| formula | system | method | remark | result |
|---|---|---|---|---|
| pair of neutral Ga and W atoms in vacuum | zero of energy at infinitely separated atoms, lowest electronic state obtained | scalar-relativistic r²SCAN | not checked against measurements; lacks spin-orbit coupling, which matters here | E_int at R = 1.6 Å 11.16 eV; E_int at R = 1.8 Å 3.852 eV; E_int at R = 2 Å 0.353 eV; E_int at R = 2.2 Å -1.005 eV; E_int at R = 2.4 Å -1.713 eV |
| I41/amd TiO2 (anatase) as a freestanding (101) slab 4 cation layers thick | 2×1 cell, with 2 × (O replaced by 2 F) on each face per 39 Å² cell | r²SCAN+rVV10 | not checked against measurements | mean metal–ligand bond distance ⟨d⟩ in metal layer 1 numbered from the surface and averaged over the two faces 1.922 Å; mean metal–ligand bond distance ⟨d⟩ in metal layer 2 numbered from the surface and averaged over the two faces 1.945 Å |
| aqueous [Ni(C3H4N2)(OH)(H2O)4]⁺ | octahedral, triplet, ligand bound by 1 ring N, protonated at ring N; ligand, in any protonation state: imidazole | ωB97M-V/SMD//B3LYP-D4 with no outer waters | - | IAO charge on Ni 1.37 e; intrinsic atomic orbital charge on the imidazole ligand 0.13 e; partial charge on the hydroxide ligand from intrinsic atomic orbital analysis -0.76 e; mean net charge per inner-sphere water molecule in the intrinsic atomic orbital basis 0.06 e; most positive H atomic charge (IAO) 0.430 e; Nα − Nβ on Ni 1.77 |
| pseudomorphic titanium on iridium (110) | - | rev-vdW-DF2 | the same calculation in r2SCAN+rVV10 missed its lab check on wetting | layer 1 addition energy per atom, relative to the equilibrium bulk metal (negative: wets) -1.88 eV; energy cost per atom of growing monolayer 2 from strain-free bulk metal 0.29 eV; energy cost per atom of growing monolayer 3 from strain-free bulk metal -0.09 eV; formation energy of the first monolayer per unit area, from the bulk metal and the bare substrate -2.86 J/m²; per-atom atomization energy of the first adsorbed monolayer, to free atoms and the bare substrate 7.27 eV; subsurface burial energy of the first monolayer, per atom (negative if burial is favored) -0.31 eV |